First-principles data

Q: What does r²SCAN give for BaCaSn (101) (space group Pnma)?
A: The ionisation energy is 2.56 eV.

Q: What does r²SCAN give for the (0001) surface of Li2ZrN2 (space group P-3m1)?
A: The ionisation energy is 2.42 eV.

Task: estimate the r²SCAN result for the (121) surface of perovskite LuGaO3 (space group Pnma).
Answer: ionisation energy 6.57 eV

Q: What does r²SCAN give for CaY2Ge4O12 (021) (space group Cmme)?
A: The ionisation energy is 6.43 eV.

Q: What does r²SCAN give for NaGeTe2 (100) (space group P-1)?
A: The ionisation energy is 4.04 eV.

Task: estimate the r²SCAN result for Cs2AgYBr6 (101) (space group I4/m).
Answer: ionisation energy 6.24 eV

Q: What does r2SCAN+rVV10 give for the (011) surface of CsSbAsS4 (space group P-1)?
A: The ionisation energy is 4.83 eV.

Task: estimate the r²SCAN result for SrGa2Sb2O7 (0001) (space group R32).
Answer: ionisation energy 5.98 eV

Task: estimate the r²SCAN result for the (100) surface of galena (PbS).
Answer: ionisation energy 4.41 eV
Measurements on PbS (Fm-3m) find an ionisation energy of 5 eV (photoemission threshold).

Q: What does r2SCAN+U give for MoF3 (01-12) (space group R-3c)?
A: The ionisation energy is 7.21 eV.

Task: estimate the r²SCAN result for the (001) surface of Dy2Te4O11 (space group C2/c) (remark: 4f levels left out).
Answer: ionisation energy 5.71 eV

Task: estimate the r²SCAN result for the (102) surface of AgZn2AlS4 (space group I-42m).
Answer: ionisation energy 6.07 eV

Task: estimate the r2SCAN+rVV10 result for Tl2BeSnTe4 (110) (space group I-42m).
Answer: ionisation energy 4.57 eV

Q: What does r²SCAN give for the (010) surface of GdNbO4 (space group C2/c)?
A: The ionisation energy is 7.62 eV.

Task: estimate the PBEsol result for Dy2MgTiO6 (111) (space group P21/c) (remark: 4f levels left out).
Answer: ionisation energy 6.41 eV

Q: What does r²SCAN give for GaSiO3 (10-11) (space group P-31m)?
A: The ionisation energy is 7.20 eV.

Task: estimate the r²SCAN result for Al2S3 (001) (space group I41/amd).
Answer: ionisation energy 5.96 eV

Task: estimate the r²SCAN result for SrTb2Se4 (100) (space group Pnma) (remark: 4f levels left out).
Answer: ionisation energy 5.07 eV

Task: estimate the r²SCAN result for MgFe2Mo2O8Cl2 (111) (space group C2/m).
Answer: ionisation energy 4.69 eV

Task: estimate the r²SCAN result for the (100) surface of Sr3GeO5 (space group I4cm).
Answer: ionisation energy 2.34 eV

Q: What does r2SCAN+rVV10 give for Zn3SeS2 (010) (space group Cc)?
A: The ionisation energy is 6.21 eV.

Q: What does r2SCAN+rVV10 give for Pd3P2S8 (0001) (space group P-3m1)?
A: The ionisation energy is 6.65 eV.

Q: What does r²SCAN give for LuTiTaO6 (131) (space group P21/c)?
A: The ionisation energy is 7.05 eV.

Q: What does r²SCAN give for 8H-SiC (11-20)?
A: The ionisation energy is 5.56 eV.
Experiment gives SiC (cubic, F-43m) an ionisation energy of 7 eV (photoemission threshold).

Q: What does r²SCAN give for Ca3SiO5 (10-10) (space group P63mc)?
A: The ionisation energy is 4.78 eV.

Task: estimate the r²SCAN result for BaSrDy4O8 (010) (space group Pmc21) (remark: 4f levels left out).
Answer: ionisation energy 4.97 eV

Task: estimate the r2SCAN+rVV10 result for the (100) surface of BiInTa2O8 (space group P2/c).
Answer: ionisation energy 4.54 eV

Q: What does r²SCAN give for Ag6Si2O7 (010) (space group P2/c)?
A: The ionisation energy is 6.03 eV.

Task: estimate the r²SCAN result for quadruple perovskite CaCu3Ti4O12 (100).
Answer: ionisation energy 5.15 eV

Q: What does r²SCAN give for hexagonal GaP (10-10)?
A: The ionisation energy is 5.42 eV.
In experiments on GaP (F-43m), the ionisation energy is 6 eV (approximate).

Q: What does r²SCAN give for the (010) surface of Ga3SiCN3 (space group Pm)?
A: The ionisation energy is 4.82 eV.

Q: What does r2SCAN+rVV10 give for P2Te3 (010) (space group P21/c)?
A: The ionisation energy is 4.90 eV.